Relaxed structures from a DFT study of these cases:
- HfCl4 adsorbed on a full inhibitor layer of butanal (bound by butanal → C4H7O* + ½ H2; 5.6 per nm²) on bare TiN(100)
- the reaction HfCl4 → HfCl3* + Cl* at a full inhibitor layer of butanal (bound by butanal → C4H7O* + ½ H2; 5.6 per nm²) on bare TiN(100)
- the reaction [C4H7O]* + HfCl4 → Cl* + [C4H7O]HfCl3* at a full inhibitor layer of butanal (bound by butanal → C4H7O* + ½ H2; 5.6 per nm²) on bare TiN(100)
- HfCl4 adsorbed on a full inhibitor layer of butanal (bound by butanal → C4H7O* + ½ H2; 5.6 per nm²), less one molecule per cell, on bare TiN(100)
- the reaction [C4H7O]* + HfCl4 → Cl* + [C4H7O]HfCl3* at a full inhibitor layer of butanal (bound by butanal → C4H7O* + ½ H2; 5.6 per nm²), less one molecule per cell, on bare TiN(100)
- the reaction HfCl4 → HfCl4* (between the inhibitors) at a full inhibitor layer of butanal (bound by butanal → C4H7O* + ½ H2; 5.6 per nm²), less one molecule per cell, on bare TiN(100)
- the reaction HfCl4 → HfCl3* + Cl* at a full inhibitor layer of butanal (bound by butanal → C4H7O* + ½ H2; 5.6 per nm²), less one molecule per cell, on bare TiN(100)

They can include metastable forms and reference structures, such as a clean host or a free molecule. Learned potentials proposed many of the starting structures, and made any amorphous part.

A slab (C40Cl4H70HfN80O10Ti80), relaxed in r2SCAN+rVV10 with the first 80 atoms held:
285
Lattice="13.3585 0 0 0 13.3585 0 0 0 30" pbc="T T F"
N 0 0 6
N 6.679 0 6
Ti 4.676 0.668 6
Ti 11.355 0.668 6
N 2.672 1.336 6
N 9.351 1.336 6
Ti 0.668 2.004 6
Ti 7.347 2.004 6
N 5.343 2.672 6
N 12.023 2.672 6
Ti 3.34 3.34 6
Ti 10.019 3.34 6
N 1.336 4.008 6
N 8.015 4.008 6
Ti 6.011 4.676 6
Ti 12.691 4.676 6
N 4.008 5.343 6
N 10.687 5.343 6
Ti 2.004 6.011 6
Ti 8.683 6.011 6
N 0 6.679 6
N 6.679 6.679 6
Ti 4.676 7.347 6
Ti 11.355 7.347 6
N 2.672 8.015 6
N 9.351 8.015 6
Ti 0.668 8.683 6
Ti 7.347 8.683 6
N 5.343 9.351 6
N 12.023 9.351 6
Ti 3.34 10.019 6
Ti 10.019 10.019 6
N 1.336 10.687 6
N 8.015 10.687 6
Ti 6.011 11.355 6
Ti 12.691 11.355 6
N 4.008 12.023 6
N 10.687 12.023 6
Ti 2.004 12.691 6
Ti 8.683 12.691 6
Ti 0 0 8.112
Ti 6.679 0 8.112
N 4.676 0.668 8.112
N 11.355 0.668 8.112
Ti 2.672 1.336 8.112
Ti 9.351 1.336 8.112
N 0.668 2.004 8.112
N 7.347 2.004 8.112
Ti 5.343 2.672 8.112
Ti 12.023 2.672 8.112
N 3.34 3.34 8.112
N 10.019 3.34 8.112
Ti 1.336 4.008 8.112
Ti 8.015 4.008 8.112
N 6.011 4.676 8.112
N 12.691 4.676 8.112
Ti 4.008 5.343 8.112
Ti 10.687 5.343 8.112
N 2.004 6.011 8.112
N 8.683 6.011 8.112
Ti 0 6.679 8.112
Ti 6.679 6.679 8.112
N 4.676 7.347 8.112
N 11.355 7.347 8.112
Ti 2.672 8.015 8.112
Ti 9.351 8.015 8.112
N 0.668 8.683 8.112
N 7.347 8.683 8.112
Ti 5.343 9.351 8.112
Ti 12.023 9.351 8.112
N 3.34 10.019 8.112
N 10.019 10.019 8.112
Ti 1.336 10.687 8.112
Ti 8.015 10.687 8.112
N 6.011 11.355 8.112
N 12.691 11.355 8.112
Ti 4.008 12.023 8.112
Ti 10.687 12.023 8.112
N 2.004 12.691 8.112
N 8.683 12.691 8.112
N 6.683 0 10.245
Ti 4.676 0.653 10.226
Ti 11.359 0.658 10.221
N 2.676 1.341 10.226
Ti 0.666 1.991 10.216
N 5.347 2.662 10.247
N 12.023 2.677 10.226
Ti 10.004 3.338 10.236
Ti 3.353 3.362 10.21
N 1.327 4.007 10.241
Ti 6.011 4.654 10.234
Ti 12.673 4.713 10.209
Ti 2.012 6.008 10.227
Ti 8.721 6.009 10.23
N 6.688 6.678 10.242
Ti 4.664 7.347 10.222
Ti 11.351 7.364 10.237
Ti 0.637 8.671 10.225
Ti 7.359 8.712 10.217
Ti 3.37 10.038 10.212
Ti 10.026 9.994 10.241
N 1.334 10.679 10.234
Ti 6.002 11.338 10.224
Ti 12.677 11.36 10.232
N 10.679 12.013 10.24
Ti 2 12.688 10.216
Ti 8.681 12.677 10.238
N 9.352 1.329 10.263
Ti 7.363 2.018 10.256
N 8.018 4.013 10.267
N 4.011 5.348 10.26
N 10.689 5.347 10.273
N 0 6.686 10.27
N 2.665 8.025 10.254
N 9.349 8.014 10.275
N 5.346 9.344 10.265
N 12.02 9.355 10.273
N 8.017 10.688 10.27
N 4.009 12.028 10.258
N 0.004 13.354 10.26
Ti 6.677 0.014 12.232
Ti 2.67 1.331 12.201
Ti 12.028 2.657 12.204
N 12.685 4.659 12.24
Ti 6.664 6.664 12.216
Ti 1.326 10.694 12.207
Ti 10.692 12.039 12.243
N 4.67 0.67 12.322
N 11.378 0.656 12.282
N 0.673 2.011 12.318
Ti 5.358 2.69 12.323
N 3.308 3.333 12.261
N 10.04 3.331 12.341
Ti 1.331 4.017 12.295
N 6.03 4.68 12.314
N 2.035 6.02 12.301
N 8.682 6.003 12.283
N 4.675 7.319 12.298
N 11.363 7.361 12.315
Ti 2.686 8.01 12.287
N 0.665 8.7 12.34
N 7.325 8.674 12.276
N 3.321 10.036 12.251
N 10.017 10.029 12.327
N 5.997 11.363 12.309
N 12.697 11.362 12.319
N 2.008 12.691 12.298
N 8.676 12.692 12.314
Ti 9.358 1.334 12.389
N 7.35 1.996 12.405
Ti 8.046 3.993 12.359
Ti 4 5.335 12.45
Ti 13.354 6.704 12.43
Ti 10.712 5.332 12.525
Ti 9.328 7.995 12.536
Ti 5.342 9.363 12.462
Ti 7.996 10.677 12.541
Ti 0.024 0.012 12.555
Ti 12.022 9.363 12.617
Ti 3.996 12.031 12.575
O 0.183 6.353 14.299
O 9.094 7.93 14.335
O 5.015 9.17 14.297
O 0.104 0.041 14.37
H 3.675 2.332 14.447
O 4.135 4.988 14.354
O 10.885 5.39 14.372
O 7.823 10.706 14.359
O 3.915 12.019 14.392
O 11.963 9.417 14.452
H 11.703 1.506 14.635
H 11.084 12.668 14.566
C 4.66 2.666 14.75
H 12.989 3.765 14.691
C 0.973 5.39 14.719
H 2.564 9.958 14.681
H 9.379 12.143 14.705
C 9.666 0.936 14.761
C 4.896 4.011 14.809
H 6.577 7.09 14.778
C 0.661 4.07 14.852
C 4.031 8.499 14.883
C 10.701 1.835 14.953
Cl 8.118 4.286 14.978
H 1.984 5.699 14.993
C 10.109 12.871 15.047
H 5.431 0.711 15.144
C 2.77 8.961 15.055
H 8.708 1.214 15.205
H 6.289 11.809 15.171
H 1.576 2.168 15.251
H 5.813 4.336 15.295
H 4.318 7.531 15.294
H 10.219 10.007 15.339
C 7.192 11.244 15.41
O 10.671 2.983 15.505
C 11.083 5.923 15.546
C 8.4 7.898 15.469
C 11.208 9.598 15.546
C 5.438 1.708 15.6
H 2.568 3.576 15.608
C 7.144 7.477 15.629
H 0.925 7.976 15.579
H 6.477 2.03 15.676
C 1.556 3.185 15.665
H 10.719 6.945 15.653
H 0.183 11.198 15.732
C 3.512 12.215 15.651
C 0.113 13.277 15.7
H 2.772 13.006 15.771
C 1.799 8.42 16.063
H 0.055 0.861 16.241
H 8.955 8.258 16.333
C 0.155 12.105 16.334
H 12.198 4.393 16.489
H 4.666 10.709 16.526
C 11.691 5.338 16.622
H 4.939 6.018 16.616
H 1.414 9.301 16.592
C 10.309 12.752 16.557
H 2.725 6.523 16.655
C 7.647 11.105 16.66
C 3.948 11.506 16.701
C 11.611 9.283 16.786
H 8.526 10.486 16.798
H 10.614 11.75 16.841
H 11.073 0.094 16.894
H 3.766 1.353 16.942
C 6.438 7.556 16.942
H 5.715 8.384 16.907
H 12.608 8.869 16.896
C 4.819 1.637 16.998
C 1.155 3.142 17.138
Hf 9.578 3.813 17.054
C 2.401 7.468 17.091
H 9.384 13.011 17.071
H 0.133 2.788 17.292
C 5.711 6.275 17.343
H 6.403 5.436 17.413
H 13.07 6.701 17.409
H 4.884 2.613 17.483
H 5.334 0.912 17.628
H 1.223 4.146 17.561
H 3.273 7.918 17.568
H 6.147 12.261 17.603
H 1.826 2.492 17.704
H 7.167 7.828 17.711
Cl 7.864 2.371 17.801
C 12.147 6.217 17.756
C 0.042 11.952 17.81
H 11.419 7.015 17.878
H 1.677 7.234 17.874
C 7.075 11.754 17.871
H 10.025 8.571 18.046
C 10.769 9.381 18.034
H 10.181 10.304 18.038
H 12.428 11.489 18.007
C 3.523 11.786 18.105
H 2.68 12.479 18.095
H 0.771 11.211 18.151
H 7.753 12.54 18.225
Cl 8.943 5.7 18.345
H 5.226 6.392 18.315
H 12.696 0.556 18.431
H 1.088 0.391 18.457
Cl 11.039 2.681 18.546
H 2.366 9.969 18.451
H 4.328 12.31 18.637
C 0.151 13.22 18.641
H 6.182 9.96 18.713
C 3.177 10.534 18.91
H 13.071 4.705 19.03
H 4.037 9.866 18.98
C 6.854 10.764 19.013
C 12.426 5.579 19.111
C 11.562 9.29 19.337
H 7.8 10.302 19.309
H 12.178 8.391 19.36
H 12.223 10.145 19.477
H 11.51 5.265 19.608
H 0.107 12.981 19.705
H 12.928 6.302 19.758
H 2.876 10.796 19.926
H 6.434 11.257 19.892
H 10.885 9.249 20.191

A slab (C36Cl4H63HfN80O9Ti80), relaxed in r2SCAN+rVV10 with the first 80 atoms held:
273
Lattice="13.3585 0 0 0 13.3585 0 0 0 30" pbc="T T F"
N 0 0 6
N 6.679 0 6
Ti 4.676 0.668 6
Ti 11.355 0.668 6
N 2.672 1.336 6
N 9.351 1.336 6
Ti 0.668 2.004 6
Ti 7.347 2.004 6
N 5.343 2.672 6
N 12.023 2.672 6
Ti 3.34 3.34 6
Ti 10.019 3.34 6
N 1.336 4.008 6
N 8.015 4.008 6
Ti 6.011 4.676 6
Ti 12.691 4.676 6
N 4.008 5.343 6
N 10.687 5.343 6
Ti 2.004 6.011 6
Ti 8.683 6.011 6
N 0 6.679 6
N 6.679 6.679 6
Ti 4.676 7.347 6
Ti 11.355 7.347 6
N 2.672 8.015 6
N 9.351 8.015 6
Ti 0.668 8.683 6
Ti 7.347 8.683 6
N 5.343 9.351 6
N 12.023 9.351 6
Ti 3.34 10.019 6
Ti 10.019 10.019 6
N 1.336 10.687 6
N 8.015 10.687 6
Ti 6.011 11.355 6
Ti 12.691 11.355 6
N 4.008 12.023 6
N 10.687 12.023 6
Ti 2.004 12.691 6
Ti 8.683 12.691 6
Ti 0 0 8.112
Ti 6.679 0 8.112
N 4.676 0.668 8.112
N 11.355 0.668 8.112
Ti 2.672 1.336 8.112
Ti 9.351 1.336 8.112
N 0.668 2.004 8.112
N 7.347 2.004 8.112
Ti 5.343 2.672 8.112
Ti 12.023 2.672 8.112
N 3.34 3.34 8.112
N 10.019 3.34 8.112
Ti 1.336 4.008 8.112
Ti 8.015 4.008 8.112
N 6.011 4.676 8.112
N 12.691 4.676 8.112
Ti 4.008 5.343 8.112
Ti 10.687 5.343 8.112
N 2.004 6.011 8.112
N 8.683 6.011 8.112
Ti 0 6.679 8.112
Ti 6.679 6.679 8.112
N 4.676 7.347 8.112
N 11.355 7.347 8.112
Ti 2.672 8.015 8.112
Ti 9.351 8.015 8.112
N 0.668 8.683 8.112
N 7.347 8.683 8.112
Ti 5.343 9.351 8.112
Ti 12.023 9.351 8.112
N 3.34 10.019 8.112
N 10.019 10.019 8.112
Ti 1.336 10.687 8.112
Ti 8.015 10.687 8.112
N 6.011 11.355 8.112
N 12.691 11.355 8.112
Ti 4.008 12.023 8.112
Ti 10.687 12.023 8.112
N 2.004 12.691 8.112
N 8.683 12.691 8.112
N 6.682 0.002 10.235
Ti 4.657 0.635 10.202
Ti 11.361 0.653 10.222
N 2.67 1.336 10.231
N 9.354 1.335 10.24
Ti 0.667 1.986 10.225
Ti 7.362 2.042 10.199
N 5.342 2.666 10.224
N 12.02 2.67 10.234
Ti 3.349 3.375 10.202
Ti 10.014 3.373 10.211
N 1.325 4.008 10.231
Ti 6.01 4.69 10.223
Ti 12.662 4.691 10.209
Ti 2.027 6.004 10.223
Ti 8.706 5.991 10.241
N -0.001 6.69 10.249
Ti 4.677 7.34 10.238
Ti 11.331 7.36 10.239
N 2.67 8.023 10.248
Ti 0.654 8.708 10.244
Ti 7.362 8.707 10.242
Ti 3.362 10.039 10.224
Ti 10.024 10.018 10.244
N 1.334 10.682 10.246
Ti 6.003 11.33 10.211
N 10.689 12.02 10.243
Ti 8.688 12.647 10.212
Ti 1.998 12.661 10.223
N 8.012 4.014 10.266
N 4.013 5.349 10.269
N 10.689 5.353 10.273
N 6.692 6.687 10.268
N 9.348 8.014 10.279
N 5.346 9.34 10.261
N 12.02 9.355 10.29
N 8.016 10.685 10.266
Ti 12.681 11.359 10.275
N 4.009 12.023 10.261
N 0.003 13.352 10.257
Ti 6.685 0.012 12.202
Ti 2.661 1.337 12.212
Ti 9.339 1.345 12.224
Ti 5.346 2.673 12.202
Ti 12.043 2.661 12.223
Ti 1.328 4.009 12.23
Ti 13.352 6.687 12.231
N 4.684 0.697 12.311
N 11.351 0.698 12.313
N 0.675 2.012 12.335
N 7.337 1.985 12.29
N 3.325 3.314 12.287
N 10.031 3.319 12.298
N 6.009 4.667 12.318
N 12.7 4.673 12.304
N 1.99 6.014 12.343
N 8.685 5.974 12.292
Ti 6.673 6.654 12.291
N 4.682 7.319 12.324
Ti 2.676 7.991 12.252
N 0.673 8.664 12.344
N 7.333 8.694 12.268
N 3.345 10.012 12.282
N 10.016 10.025 12.321
Ti 1.363 10.68 12.325
N 6.011 11.378 12.275
Ti 10.667 12.055 12.319
N 2.018 12.705 12.309
N 8.663 12.718 12.303
Ti 13.355 0.004 12.372
N 11.361 7.358 12.362
Ti 12.047 9.386 12.442
N 12.697 11.367 12.413
Ti 8.015 3.983 12.523
Ti 3.997 5.297 12.524
Ti 9.373 8.027 12.496
Ti 5.336 9.367 12.486
Ti 4.018 12.06 12.547
Ti 10.698 5.315 12.574
Ti 7.995 10.706 12.586
O 7.932 3.681 14.339
O 9.021 7.87 14.317
O 5.21 9.381 14.325
O 3.919 5.037 14.357
O 10.754 5.219 14.397
O 7.888 10.712 14.374
O 4.164 12.186 14.355
H 3.566 7.348 14.484
O 13.332 13.264 14.483
H 4.349 2.362 14.578
H 1.423 4.167 14.55
O 12.149 9.648 14.594
H 13.107 4.769 14.83
C 7.811 7.556 14.817
H 7.072 8.35 14.78
Cl 1.583 10.541 14.763
Cl 10.527 12.312 14.757
H 9.464 1.6 14.882
H 11.353 7.826 15.132
C 0.488 0.987 15.15
H 12.088 2.118 15.213
H 5.963 12.677 15.218
C 7.761 2.768 15.281
C 0.668 4.431 15.309
C 3.573 8.018 15.339
C 4.421 9.052 15.341
H 1.54 0.882 15.412
C 3.897 4.251 15.422
H 8.305 5.625 15.438
C 7.529 6.374 15.389
C 12.113 8.547 15.416
C 4.929 12.38 15.428
C 8.554 1.705 15.482
C 13.148 2.073 15.468
C 4.131 2.931 15.484
Hf 12.773 11.503 15.512
H 5.427 6.609 15.634
C 10.513 5.37 15.697
C 7.685 10.505 15.679
H 6.897 2.94 15.929
H 6.044 4.998 15.936
H 1.099 5.267 15.865
H 10.268 6.39 15.99
H 6.669 10.698 16.012
C 6.252 6.058 16.083
H 9.616 9.851 16.071
C 0.419 3.216 16.198
H 1.683 7.598 16.156
H 4.524 9.705 16.206
H 8.316 13.078 16.236
H 10.706 3.368 16.295
H 3.675 4.784 16.345
C 2.725 7.614 16.492
C 12.876 8.425 16.506
C 8.639 10.051 16.492
C 8.357 0.749 16.609
H 1.366 2.879 16.626
C 10.507 4.389 16.605
H 3.385 1.371 16.744
H 0.264 9.192 16.713
C 4.482 12.204 16.677
H 5.093 1.597 16.805
C 4.152 2.157 16.765
H 2.956 6.572 16.751
H 3.439 11.922 16.797
H 13.137 3.518 17.031
H 7.388 0.957 17.075
H 10.448 0.698 17.209
Cl 0.946 12.292 17.26
H 11.889 6.75 17.383
H 0.271 6.69 17.503
Cl 11.463 11.14 17.495
C 6.272 6.355 17.584
C 12.768 7.369 17.561
H 2.562 9.507 17.554
C 9.464 0.842 17.661
H 8.653 7.603 17.68
C 2.862 8.472 17.738
H 6.361 12.404 17.676
H 6.391 7.427 17.762
C 8.437 9.742 17.934
C 5.294 12.379 17.917
C 4.007 2.976 18.04
C 10.165 4.627 18.039
H 5.333 6.041 18.048
H 10.152 8.452 18.041
H 9.45 1.819 18.147
H 3.055 3.512 18.081
H 4.808 3.713 18.133
H 7.09 5.838 18.092
H 3.895 8.48 18.092
H 9.957 5.69 18.194
H 7.369 9.733 18.175
H 9.231 4.098 18.275
C 9.088 8.404 18.277
H 9.346 0.071 18.424
H 5.06 13.349 18.379
H 2.244 8.077 18.544
H 5.251 10.3 18.549
H 8.894 10.524 18.551
H 4.048 2.323 18.912
H 11.468 3.095 18.871
H 12.178 4.712 18.853
C 5.007 11.287 18.947
C 11.25 4.157 19.009
C 12.73 7.964 18.972
H 11.852 8.591 19.121
H 0.243 8.596 19.151
H 3.949 11.28 19.215
H 8.977 8.151 19.334
H 12.722 7.171 19.722
H 5.592 11.437 19.856
H 10.94 4.304 20.045

A slab (C36Cl4H63HfN80O9Ti80), relaxed in r2SCAN+rVV10 with the first 80 atoms held:
273
Lattice="13.3585 0 0 0 13.3585 0 0 0 30" pbc="T T F"
N 0 0 6
N 6.679 0 6
Ti 4.676 0.668 6
Ti 11.355 0.668 6
N 2.672 1.336 6
N 9.351 1.336 6
Ti 0.668 2.004 6
Ti 7.347 2.004 6
N 5.343 2.672 6
N 12.023 2.672 6
Ti 3.34 3.34 6
Ti 10.019 3.34 6
N 1.336 4.008 6
N 8.015 4.008 6
Ti 6.011 4.676 6
Ti 12.691 4.676 6
N 4.008 5.343 6
N 10.687 5.343 6
Ti 2.004 6.011 6
Ti 8.683 6.011 6
N 0 6.679 6
N 6.679 6.679 6
Ti 4.676 7.347 6
Ti 11.355 7.347 6
N 2.672 8.015 6
N 9.351 8.015 6
Ti 0.668 8.683 6
Ti 7.347 8.683 6
N 5.343 9.351 6
N 12.023 9.351 6
Ti 3.34 10.019 6
Ti 10.019 10.019 6
N 1.336 10.687 6
N 8.015 10.687 6
Ti 6.011 11.355 6
Ti 12.691 11.355 6
N 4.008 12.023 6
N 10.687 12.023 6
Ti 2.004 12.691 6
Ti 8.683 12.691 6
Ti 0 0 8.112
Ti 6.679 0 8.112
N 4.676 0.668 8.112
N 11.355 0.668 8.112
Ti 2.672 1.336 8.112
Ti 9.351 1.336 8.112
N 0.668 2.004 8.112
N 7.347 2.004 8.112
Ti 5.343 2.672 8.112
Ti 12.023 2.672 8.112
N 3.34 3.34 8.112
N 10.019 3.34 8.112
Ti 1.336 4.008 8.112
Ti 8.015 4.008 8.112
N 6.011 4.676 8.112
N 12.691 4.676 8.112
Ti 4.008 5.343 8.112
Ti 10.687 5.343 8.112
N 2.004 6.011 8.112
N 8.683 6.011 8.112
Ti 0 6.679 8.112
Ti 6.679 6.679 8.112
N 4.676 7.347 8.112
N 11.355 7.347 8.112
Ti 2.672 8.015 8.112
Ti 9.351 8.015 8.112
N 0.668 8.683 8.112
N 7.347 8.683 8.112
Ti 5.343 9.351 8.112
Ti 12.023 9.351 8.112
N 3.34 10.019 8.112
N 10.019 10.019 8.112
Ti 1.336 10.687 8.112
Ti 8.015 10.687 8.112
N 6.011 11.355 8.112
N 12.691 11.355 8.112
Ti 4.008 12.023 8.112
Ti 10.687 12.023 8.112
N 2.004 12.691 8.112
N 8.683 12.691 8.112
Ti 4.673 0.646 10.22
Ti 11.363 0.672 10.223
N 2.675 1.335 10.224
N 9.351 1.335 10.248
Ti 0.66 1.97 10.205
Ti 7.35 2.026 10.215
N 5.343 2.666 10.244
N 12.021 2.675 10.23
Ti 3.362 3.355 10.197
Ti 10.008 3.352 10.221
N 1.331 4.007 10.235
Ti 6.014 4.675 10.241
Ti 12.662 4.691 10.213
Ti 2.034 6.025 10.23
Ti 8.706 6.001 10.233
N 0.002 6.681 10.242
Ti 4.673 7.345 10.234
Ti 11.339 7.358 10.232
Ti 0.649 8.686 10.23
Ti 7.352 8.703 10.237
Ti 3.37 10.021 10.228
Ti 10.029 9.999 10.226
N 1.339 10.679 10.236
Ti 6.004 11.334 10.219
Ti 12.685 11.361 10.228
N 10.683 12.02 10.239
Ti 2.001 12.679 10.216
Ti 8.678 12.673 10.222
N 6.68 13.356 10.236
N 8.012 4.012 10.27
N 4.017 5.346 10.26
N 10.689 5.349 10.267
N 6.69 6.682 10.272
N 2.67 8.025 10.254
N 9.345 8.012 10.273
N 5.349 9.342 10.273
N 12.024 9.353 10.272
N 8.018 10.687 10.269
N 4.008 12.021 10.263
N -0.001 13.351 10.264
Ti 6.671 0.005 12.211
Ti 2.669 1.326 12.201
Ti 12.053 2.669 12.225
Ti 1.347 4.007 12.211
Ti 0.012 6.677 12.23
Ti 1.327 10.69 12.218
Ti 10.694 12.039 12.223
N 4.674 0.671 12.333
N 11.345 0.675 12.328
Ti 9.337 1.337 12.308
N 0.68 2.01 12.299
N 7.323 1.98 12.29
Ti 5.324 2.672 12.303
N 3.312 3.317 12.259
N 10.047 3.338 12.286
N 6.034 4.672 12.339
N 12.718 4.667 12.327
N 8.681 5.986 12.293
Ti 6.679 6.669 12.305
N 4.683 7.317 12.307
N 11.367 7.347 12.325
Ti 2.681 8.009 12.323
N 0.674 8.684 12.35
N 7.333 8.695 12.295
N 3.328 10.031 12.29
N 10.031 10.035 12.314
N 6.003 11.368 12.323
N 12.696 11.371 12.338
N 1.999 12.691 12.297
N 8.686 12.709 12.318
Ti 8.01 3.991 12.448
Ti 3.991 5.329 12.434
N 2.001 6.004 12.364
Ti 13.354 0.015 12.526
Ti 10.697 5.326 12.541
Ti 9.37 8.021 12.47
Ti 5.348 9.351 12.463
Ti 8.018 10.702 12.528
Ti 4.002 12.035 12.527
Ti 12.036 9.348 12.569
O 4.043 4.959 14.337
O 9.104 7.986 14.315
O 0.052 0.248 14.377
O 8.172 3.596 14.365
O 10.729 5.356 14.371
H 3.296 7.216 14.418
O 5.084 9.249 14.359
O 12.002 9.414 14.411
O 7.951 10.829 14.37
O 3.807 12.11 14.395
H 7.912 0.949 14.739
H 12.063 2.469 14.723
C 9.071 2.715 14.743
C 8.913 1.36 14.83
H 3.488 2.385 14.804
C 4.841 4.005 14.785
H 0.724 6.512 14.774
H 1.8 11.852 14.788
H 10.927 0.575 14.938
H 7.718 5.761 14.877
C 3.006 8.171 14.861
C 4.521 2.696 14.96
H 10.046 3.146 14.995
H 5.855 4.315 15.048
C 7.986 7.852 15.003
C 3.966 9.125 15.02
H 6.276 11.805 15.058
C 0.321 1.239 15.225
C 7.286 6.71 15.189
H 10.457 10.521 15.188
C 2.773 12.088 15.235
C 12.974 2.376 15.324
H 11.317 7.072 15.324
H 1.032 8.927 15.286
H 9.657 12.793 15.341
H 5.343 0.77 15.429
C 11.416 10.051 15.429
C 7.211 11.322 15.361
C 9.969 0.478 15.454
C 10.875 6.087 15.478
H 7.621 8.777 15.451
H 6.43 2.138 15.711
H 13.222 4.44 15.728
H 5.229 6.343 15.729
C 1.745 8.198 15.69
C 5.393 1.803 15.794
C 1.063 6.843 15.767
H 3.79 9.913 15.761
H 1.195 1.061 15.853
H 1.75 6.073 16.126
C 6.157 6.698 16.18
C 13.24 3.493 16.279
H 2.05 3.39 16.414
H 0.183 6.866 16.412
H 5.962 7.725 16.501
C 2.834 12.335 16.551
C 10.491 5.679 16.692
H 1.981 8.535 16.706
C 11.927 10.101 16.666
C 7.537 11.204 16.655
H 10.02 4.705 16.802
H 0.753 12.018 16.846
C 10.187 0.788 16.934
H 12.863 9.582 16.865
H 8.442 10.659 16.916
H 12.392 3.578 16.972
H 3.795 12.576 16.998
H 10.441 1.844 17.056
C 1.175 3.377 17.07
H 6.764 4.816 17.091
H 11.008 0.197 17.343
C 4.968 1.854 17.266
H 5.874 12.322 17.33
H 3.922 1.564 17.383
C 6.5 5.833 17.395
H 10.427 11.398 17.424
C 1.639 12.258 17.445
H 9.277 0.578 17.505
H 11.056 7.501 17.598
H 1.207 2.456 17.656
H 5.078 2.87 17.652
H 1.27 4.212 17.767
C 11.292 10.843 17.796
C 6.676 11.715 17.759
H 5.58 1.188 17.878
H 7.362 6.242 17.929
C 10.689 6.519 17.907
H 1.446 13.24 17.901
H 5.427 9.957 17.999
H 5.66 5.771 18.091
H 1.955 10.233 18.165
H 11.998 11.595 18.172
H 9.724 6.691 18.401
H 7.256 12.379 18.412
H 12.652 5.785 18.49
C 6.078 10.59 18.607
C 1.808 11.236 18.57
H 10.057 9.283 18.666
C 11.654 5.902 18.921
H 6.865 9.955 19.022
C 10.865 9.952 18.964
Cl 8.593 3.289 19.098
H 11.316 4.909 19.227
H 0.932 11.216 19.223
H 2.679 11.474 19.185
H 11.698 9.334 19.31
H 5.492 10.987 19.438
Cl 12.178 1.974 19.639
H 11.736 6.52 19.818
H 10.519 10.553 19.806
Hf 9.992 1.974 20.377
Cl 9.183 13.177 20.509
Cl 9.992 2.84 22.504
